{"formula": "tetragonal CoPt8", "sg": "I4/mmm", "case": "under 10 GPa pressure", "xc": "LDA (VWN)", "magnetic moment [μB/atom]": 0.42}
{"formula": "monoclinic BaSrBi2S5", "sg": "Cm", "xc": "r²SCAN", "density [g/cm³]": 5.018, "mean distance to the nearest neighbour [Å]": 2.816, "lattice constant a [Å]": 14.46, "lattice constant b [Å]": 5.316, "lattice constant c [Å]": 8.481, "β of the conventional cell [°]": 125.4}
{"formula": "monoclinic Cd2ZnSTe2", "sg": "Cm", "xc": "Stillinger-Weber (force field)", "volume [Å³/atom]": 28.8}
{"formula": "tetragonal Ga4SiGeS2", "sg": "I-4", "xc": "GAM", "formation energy [eV/atom]": -0.24}
{"formula": "CsCl-type cesium bromide", "sg": "Pm-3m", "experiment": "shear modulus = 8.9 GPa (298 K, Hill average of single-crystal elastic constants, ultrasonic), Young's modulus = 23 GPa (cubic, 293 K, polycrystal average from single-crystal data), C11 = 30.91 GPa (single crystal, 300 K), C12 = 8.4 GPa (CsCl structure, single crystal, 298 K, adiabatic, ultrasonic), C44 = 7.5 GPa (CsCl type, single crystal, 298 K)", "xc": "GGA-PBEsol", "shear modulus (Hill average) [GPa]": 9.51, "Young's modulus (Hill average) [GPa]": 23.79, "elastic constant C11 [GPa]": 31.24, "elastic constant C12 [GPa]": 8.19, "elastic constant C44 [GPa]": 8.37}
{"formula": "rhombohedral Ag3NO3Se", "sg": "R3c", "xc": "r2SCAN+rVV10", "formation energy [eV/atom]": -0.12}
{"formula": "tetragonal Y8Si5C", "sg": "I-4", "case": "under biaxial strain of +1.2% in the (001) plane", "xc": "r²SCAN", "volume [Å³/atom]": 23.8}
{"formula": "cubic MgGaPd2", "sg": "Fm-3m", "xc": "SevenNet-0 (machine-learned potential)", "formation energy [eV/atom]": -0.71}
{"formula": "tetragonal molybdenum dioxide", "case": "shear strain of +1.2% between the [110] and [001] directions", "xc": "PBEsol+DMFT", "largest lasting moment of a d shell in the paramagnet [μB]": 1.654, "largest instantaneous moment of a d shell [μB]": 2.139}
{"formula": "D03 Fe3Ga", "case": "shear strain of +2.25% between the [001] and [110] directions", "xc": "TM", "calculated band gap [eV]": 0.00}
{"formula": "orthorhombic Sc4FeRu3In4", "sg": "Imm2", "xc": "BEEF-vdW", "remark": "doubtful: it includes the strain energy of another functional's geometry", "energy of mixing from ScRuIn and ScFeIn in the I4mm structure [meV/atom]": 9.397}
{"formula": "trigonal CsZnBiF6", "sg": "P312", "case": "-1.5% (10-10) biaxial strain, out-of-plane dimension fixed", "xc": "G0W0+BSE", "binding energy of the lowest direct exciton [eV]": 1.754, "energy of the lowest bright exciton [eV]": 6.348, "refractive index at 589 nm with excitons": 1.540}
{"formula": "chalcopyrite cadmium tin phosphide", "sg": "I-42d", "experiment": "formation enthalpy = -89.8 kJ/mol, or -0.233 eV/atom", "xc": "r²SCAN", "formation energy [eV/atom]": -0.18}
{"formula": "hexagonal MoCu3", "sg": "P6_3/mmc", "xc": "GGA-PBEsol", "density of states within about 0.2 eV of the Fermi level [states/eV per atom]": 0.778}
{"formula": "Mo2Si3C5", "sg": "R3m", "xc": "revTPSS", "remark": "doubtful: it includes the strain energy of another functional's geometry", "formation energy [eV/atom]": 0.05}
{"formula": "monoclinic C4SiGe5", "sg": "Cm", "xc": "HSE", "volume [Å³/atom]": 13.4}